* TiSi (Pnma), off-center O on Si's site: RPBE + defect scattering theory (remark: not checked against measurements; only the initial slope, as a whole at.% may add far less) orientationally averaged specific residual resistivity (dilute limit) 34.3 μΩ cm per at.%
* Hf-doped wurtzite AlN with Hf on 6.25% of cation sites and charge-compensating vacancies on 2.08% of cation sites, zero stress, one Al<sub>44</sub>Hf<sub>3</sub>N<sub>48</sub> special quasirandom structure (SQS): r2SCAN+rVV10 average Born effective charge of Al perpendicular to the c axis 2.56 e, Z*<sub>33</sub>(Al), mean, with axis 3 along c 2.71 e, average Born effective charge of Hf perpendicular to the c axis 3.49 e, Z*<sub>33</sub>(Hf), mean, with axis 3 along c 4.00 e, average Born effective charge of N perpendicular to the c axis -2.56 e, Z*<sub>33</sub>(N), mean, with axis 3 along c -2.73 e
* amorphous SiO2 with 4.1 OH per nm², carrying the product of O-H* + MoO2Br2 → O-MoO2Br* + HBr, reaction MoO2Br* + H2 → MoHO2* + HBr, 1.45 nm² cell, gas at 10 Pa: transition-state theory on optB88-vdW//r2SCAN+rVV10 (remark: not checked against measurements; no saddle was found; one patch of a glass that a learned potential made; the reference surface relaxed to a lower form; the slab has a lower form) common logarithm of the net per-site reaction rate in s⁻¹ at 150 °C, competition from other reactions ignored -11.6, common logarithm of the net per-site reaction rate in s⁻¹ at 250 °C, competition from other reactions ignored -8.5, common logarithm of the net per-site reaction rate in s⁻¹ at 350 °C, competition from other reactions ignored -6.5, common logarithm of the net per-site reaction rate in s⁻¹ at 450 °C, competition from other reactions ignored -5.0
* a-GaZnO (Ga:Zn = 2:1), Ga atom (bonded to 4 O; 3.98 Å from the defect) at interstitial H (charge -1; as H on metal; nearest metals Ga at 1.6 Å, Ga at 2.1 Å, Ga at 2.9 Å, Zn at 3.1 Å and Zn at 3.2 Å): HSE06 on r2SCAN geometries (remark: such values missed their lab check; a learned potential made the glass; usually not the lowest form at this charge; includes a lasting rearrangement of the glass) ⁷¹Ga NMR quadrupolar coupling parameter C_Q 5.9 MHz
* ordered Hf<sub>0.5</sub>Zr<sub>0.5</sub>O<sub>2</sub> (Pc, no. 7), hafnium-site gallium, overall spin moment 1 μB when the defect charge is -2, 0 μB when it is -3: r2SCAN meta-GGA (remark: one charge is never the lowest (negative U); the same atoms are lower as another defect; from an extrapolated curve; such barriers missed their lab check, and real ones can be far lower) Marcus electron-capture barrier, q = -2 0.27 eV
* fcc Cu symmetric tilt Σ5 (310)/[001] GB with Ni solute, substitutional at a Cu site 1.1 Å from the GB plane, one solute per 0.81 nm²: r2SCAN meta-GGA (remark: this method missed its lab check) impurity segregation energy with respect to the substitutional position in bulk Cu (negative = attractive) 0.14 eV
* bulk SnO<sub>2</sub> (P42/mnm) in which Ta substitutes for 6.25 mol% of the Sn (dopant density 1.7×10²¹ cm⁻³), periodic array of neutral dopants, at the undoped r2SCAN lattice, site symmetry mmm: r2SCAN meta-GGA (remark: not checked against measurements) ⟨d<sub>NN</sub>⟩ around Ta 1.998 angstrom, d<sub>min</sub>(Ta–NN) 1.995 angstrom, maximum Ta–ligand bond length 2.003 angstrom, off-site displacement of the tantalum atom 0.00 angstrom, avg. NN bond length of the replaced host atom (undoped) 2.064 angstrom
* 4H-SiC (P63mc) with In on 2.78% of the C sites (1.3×10²¹ cm⁻³), periodic array of neutral dopants, site beside 4 Si (hexagonal), at the undoped r2SCAN lattice, site symmetry 3m, no spin-orbit coupling: r2SCAN meta-GGA (remark: not checked against measurements; another form is close in energy, and other methods may prefer it) valence-band shift ΔE<sub>v</sub> relative to the undoped crystal, aligned at the host cores -0.180 eV, band-unfolding weight of the VBM state 80 %, In share of the VB edge 0.7 %, minority-minus-majority spin splitting of the valence band maximum (VBM) 0.008 eV, dopant-induced CB edge shift (host-core reference) 0.007 eV, Bloch character retained by the conduction band edge 87 %
* wurtzite AlN (P63mc), La on Al's site, neutral, 1e20 defects/cm³, 300 K, relaxation-time approximation: HSE06 (partly with r2SCAN force constants) + T-matrix and Boltzmann transport (remark: the same calculation in r2SCAN missed its lab check; from a small supercell, whose images affect the defect strongly) cut-off frequency below which phonon modes account for 50% of the lattice heat conduction 6.7 THz, phonon mean free path ℓ at which the normalised accumulated κ is 50% 49 nm
* interface formed by two C54-structured TiSi<sub>2</sub> (001) surfaces separated by a layer of nitrogen (6.8 atoms/nm²), order: bottom to top, close-packed rows: parallel, axis convention: a < b < c: LAK + Landauer transport (remark: the same calculation in r2SCAN missed its lab check on sharp joins of pure metals; an idealized interface) AR 3.02 fΩ m², average reflection probability R 61.9 %, conductance per area from the Landauer formula 0.2047 ×10¹⁵ S/m²
* the reaction MoOCl4* → MoOCl3* + Cl* on Mo(110) precovered with 5.3 NH per nm², 1.12 nm² cell: harmonic transition-state theory on RPBE//rev-vdW-DF2 (remark: the layer rearranges into a higher form than its reference, and a lower one may exist; a pose with a barely broken bond is lower; an adsorbed state may be short-lived; it may split as it lands; no saddle, as the path falls straight to the products; may be too fast, as any rise to the separated fragments isn't counted) log10(k<sub>f</sub>/s⁻¹) at 200 °C 12.4, log10(k<sub>f</sub>/s⁻¹) at 300 °C 12.4, log10(k<sub>f</sub>/s⁻¹) at 400 °C 12.4
* amorphous Al2O3 with 7.2 OH per nm², reaction O-H* + TiCl4 → O-TiCl3* + HCl, 1.11 nm² cell: r2SCAN+rVV10 (remark: not checked against measurements; one patch of a glass that a learned potential made; other bonds change too; the slab has a lower form) adsorbed-product state energy with respect to the isolated reactants -1.35 eV, overall reaction energy, separated reactants to separated products -0.86 eV, energy required to desorb the gaseous product 0.48 eV
* a-HfO<sub>2</sub> (6.7 OH/nm²), reaction Hf(NMe2)4 → HfC8H24N4(H)* (in which the surface's O-H bond parts, with what it took from the surface in brackets; Hf(NMe2)4 = tetrakis(dimethylamido)hafnium) at a full inhibitor layer of trimethoxy(propyl)silane (bound by Si(nPr)(OMe)3 + H* → SiC5H13O2* + CH4O; 2.5 per nm²), less one molecule per cell,, 1.19 nm² of surface per supercell: HSE06-D3(BJ)//r2SCAN+rVV10 (remark: not checked against measurements; one patch of a glass that a learned potential made) ΔE<sub>TS</sub> (vs. separated reactants) -0.47 eV, energy barrier with respect to the adsorbed state 0.55 eV, transition-state destabilization by the inhibitor (positive if raised), inhibited minus uninhibited surface at their respective best sites 2.00 eV, adsorbed-product state energy with respect to the isolated reactants -0.91 eV
* 4H-carborundum, silicon-site cadmium, global-minimum configuration found for each charge state: HSE06 hybrid DFT (remark: not checked against measurements) ΔE<sub>f</sub> (q = -1, E<sub>F</sub> = E<sub>VBM</sub>) at a hydrostatic volume change ΔV/V<sub>0</sub> = -1.5% 237 meV, ΔE<sub>f</sub> (q = -1, E<sub>F</sub> = E<sub>VBM</sub>) at a hydrostatic volume change ΔV/V<sub>0</sub> = +1.5% -232 meV, ΔE<sub>form</sub> (-2% biaxial strain, (001) plane, q = -1, E<sub>F</sub> at VBM) 410 meV, ΔE<sub>form</sub> (+2% biaxial strain, (001) plane, q = -1, E<sub>F</sub> at VBM) -610 meV, ΔE<sub>form</sub> (-1% strain, uniaxial stress ∥ [100], q = -1, E<sub>F</sub> at VBM, most stable orientation) 1 meV, ΔE<sub>form</sub> (+1% strain, uniaxial stress ∥ [100], q = -1, E<sub>F</sub> at VBM, most stable orientation) -176 meV
* free pair of neutral rhenium and lead atoms, most stable electronic state found within the spin-unrestricted approach: scalar-relativistic r2SCAN number of unpaired electrons (n<sub>α</sub> − n<sub>β</sub>) at r = 1.1 Å 1, number of unpaired electrons (n<sub>α</sub> − n<sub>β</sub>) at r = 1.2 Å 1, number of unpaired electrons (n<sub>α</sub> − n<sub>β</sub>) at r = 1.3 Å 1, number of unpaired electrons (n<sub>α</sub> − n<sub>β</sub>) at r = 1.4 Å 1, number of unpaired electrons (n<sub>α</sub> − n<sub>β</sub>) at r = 1.5 Å 1, number of unpaired electrons (n<sub>α</sub> − n<sub>β</sub>) at r = 1.8 Å 3
* gaseous Hf2(dmap)2(OiPr)6, from the crystal with space group P-1, 2 formula units per primitive cell, hypothetical packing copied from the Zr analogue, an ordered model of a disordered crystal: rev-vdW-DF2 total dipole moment 4.54 D, average hafnium–oxygen bond length 2.092 angstrom, average hafnium–nitrogen bond length 2.501 angstrom, mean bridged Hf-Hf distance 3.256 Å
* H-covered Si(001)-2×1, reaction GeH3SiH3(g) + H* → SiH3* + GeH4(g) (exchange with a surface group; the two bonds swap partners) at a surface Ge atom next to Ge, 2.36 nm² cell: HSE06-D3(BJ)//r2SCAN+rVV10 (remark: its k-points omit Γ, so the gap may be too wide) energy of the slab's lowest unoccupied state relative to the vacuum level after reaction and removal of any gas-phase product -3.19 eV
* ligand dissociation Co(CH<sub>3</sub>NC(CH<sub>3</sub>)NCH<sub>2</sub>)* → Co* + CH<sub>3</sub>NC(CH<sub>3</sub>)NCH<sub>2</sub>* on the mixed Al/Co-terminated (110) face of CoAl: harmonic transition-state theory on optB88-vdW//rev-vdW-DF2 (remark: the same calculation in rev-vdW-DF2 missed its lab check on barriers; the program warned about an electronic state) log10(k<sub>f</sub>/s⁻¹) at 200 °C 5.8, log10(k<sub>f</sub>/s⁻¹) at 300 °C 7.0, log10(k<sub>f</sub>/s⁻¹) at 400 °C 7.9, common logarithm of the rate constant of the back reaction in s⁻¹ per site, at 300 °C and unit coverages 7.9
* gas-phase dissociative ionization e⁻ + Y(OMe)3 → Y(OMe)2⁺ + OCH3 + 2 e⁻: ωB97M-V//ωB97X-D3(BJ) (remark: not checked against measurements) thermochemical threshold at 0 K 10.15 eV
* Ta<sub>3</sub>B<sub>2</sub> (P4/mbm, no. 127): TASK (remark: not checked against measurements) combined area of the spin-up and spin-down Fermi surfaces 19.8 Å⁻², ⟨v<sub>F</sub>⟩ 7.42 ×10⁵ m/s, g(E<sub>F</sub>), electronic density of states per atom at the Fermi level 0.225 states/(eV atom)
* CH3CH adsorbed on Si-terminated NbSi2(10-12): rev-vdW-DF2 smallest bond length between C of the adsorbate and Si of the surface 1.91 angstrom, smallest bond length between C of the adsorbate and Nb of the surface 2.55 angstrom, smallest bond length between H of the adsorbate and Nb of the surface 2.12 angstrom, d<sub>max</sub>(C-H) within the adsorbate 1.15 angstrom, length of the C–C bond in the adsorbed state 1.55 angstrom
* amorphous InGaZnO4 of low density (4.75 g/cm³), In atom (bonded to 5 O; 2.62 Å from the defect) at interstitial H (charge +1; as a hydroxyl; nearest metals Ga at 2.4 Å, In at 2.6 Å, Zn at 2.8 Å, Ga at 3.2 Å and Zn at 3.3 Å): LAK on r2SCAN geometries (remark: such values missed their lab check, which had only other elements; a learned potential made the glass) ¹¹⁵In quadrupolar coupling constant C_Q 196 MHz
* Ge (germanium) (Fd-3m, no. 227), compressed along the [111] axis, cell otherwise free to relax: RPBE (remark: not checked against measurements) compressive σ<sub>ideal</sub> (Cauchy stress, first peak) 16.8 GPa, engineering compression strain ε<sub>peak</sub> corresponding to the peak stress 16 %
* gas-phase diatomic CI dissociating to C + I: B2GP-PLYP-D3(BJ)//ωB97X-D3(BJ) (remark: not checked against measurements) BDE at 0 K 2.59 eV
* gaseous MoCl4, p = 10 Pa, p(N<sub>2</sub>) = 100 Pa: unimolecular rate theory on PBE0-D3(BJ) (remark: the same calculation in ωB97M-V missed its lab check on main-group rates) log10(k<sub>max</sub> / s⁻¹) for total one-step unimolecular decomposition at 100 °C, with k<sub>max</sub> an upper bound -29.8, log10(k<sub>max</sub> / s⁻¹) for total one-step unimolecular decomposition at 200 °C, with k<sub>max</sub> an upper bound -20.2, log10(k<sub>max</sub> / s⁻¹) for total one-step unimolecular decomposition at 300 °C, with k<sub>max</sub> an upper bound -14.2, log10(k<sub>max</sub> / s⁻¹) for total one-step unimolecular decomposition at 400 °C, with k<sub>max</sub> an upper bound -10.1, temperature at which the upper bound on the total single-step unimolecular decomposition rate constant reaches 0.01 s⁻¹ 790 °C
* a-InZnO (In:Zn = 5:1), In atom (bonded to 6 O; 3.28 Å from the defect) at interstitial H (charge -1; as H on metal; nearest metals In at 1.8 Å, In at 2.6 Å, In at 2.7 Å, In at 3.0 Å and In at 3.1 Å): HSE06 on r2SCAN geometries (remark: such values missed their lab check, which had only other elements; a learned potential made the glass; usually not the lowest form at this charge) ¹¹⁵In quadrupolar coupling constant C_Q 356 MHz
* MgO (Fm-3m), P on O's site, net spin 0 μB at charge +3 and 1 μB at charge +2: DD-r2SCAN (remark: it has rearranged away from the named sites; a lower electronic state was found; one charge is never the lowest (negative U); the carrier changes its orbital on the way; one vibration describes it poorly; from an extrapolated curve; such barriers missed their lab check, and real ones can be far lower) classical electron-capture energy barrier from the crossing of the configuration-coordinate curves, initial charge +3 0.83 eV
* amorphous In-Ga oxide (In:Ga = 1:2), Ga atom (bonded to 5 O; 3.75 Å from the defect) at an O vacancy (charge +2; the missing O was bonded to 1 In and 2 Ga; nearest metals Ga at 1.7 Å, Ga at 1.9 Å, In at 2.2 Å, In at 3.2 Å and Ga at 3.5 Å): r2SCAN meta-GGA (remark: such values missed their lab check; a learned potential made the glass) ⁷¹Ga NMR quadrupolar coupling parameter C_Q 14.9 MHz, asymmetry η<sub>Q</sub> of the quadrupole coupling tensor 0.52
* amorphous indium gallium zinc oxide with an atomic ratio of In:Ga:Zn = 2:1:1, Zn atom (bonded to 4 O; to 3 O without the defect; 2.42 Å from the defect) at interstitial H (charge -1; as a hydroxyl; nearest metals Zn at 2.4 Å, Ga at 2.9 Å, In at 2.9 Å, In at 2.9 Å and In at 3.0 Å): r2SCAN meta-GGA (remark: not checked against measurements; a learned potential made the glass; it may ionize in a larger cell; metals trap two of the electrons, and in HSE06 such forms are almost never as stable as charge +1; without the cell's charged background, about 0.2 eV higher per unit of positive charge; with the core hole its sign may differ) Zn 1s binding energy shift in the initial-state approximation, relative to the Zn mean in the pristine film -0.33 eV, initial-state zinc 1s core-electron binding energy minus that of the same atom without the defect -0.76 eV
* clean m-ZrO<sub>2</sub>(-111), surface Zr atom (bonded to 7 O, and to O of the adsorbate; 1.5 Å below the adsorbate-free surface's top heavy atom) beside reacted H2O2 (split into HO2 (on Zr) and H (on O)), coverage 0.75 × 10¹⁴ cm⁻²: HSE06 ΔSCF on r2SCAN+rVV10 geometries (remark: its lab check passed, but had no case like this; other products may be lower; less sure for a transition metal in a compound) binding energy offset of the zirconium 3d5/2 photoemission peak from the substrate's own peak 0.14 eV
* the gas-phase dissociative ionization e⁻ + acnac → CH3C(O)CHC(CH3)N + CH3⁺ + 2 e⁻, parent molecule: the neutral radical of the 4-methylamino-3-penten-2-onato ligand: ωB97M-V//ωB97X-D3(BJ) (remark: not checked against measurements) thermochemical threshold at 0 K 12.80 eV
* Sc-doped wurtzite AlN with Sc on 16.7% of cation sites, filling adjacent (0001) planes one after another, fully relaxed Al<sub>40</sub>Sc<sub>8</sub>N<sub>48</sub> supercell, single-domain: DFT (PBEsol) piezoelectric strain coefficient d<sub>33</sub> 8.5 pm/V, piezoelectric strain coefficient d<sub>31</sub> -3.5 pm/V, piezoelectric strain coefficient d<sub>15</sub> -4.2 pm/V, clamped-film piezoelectric coefficient d33,f along c 5.64 pm/V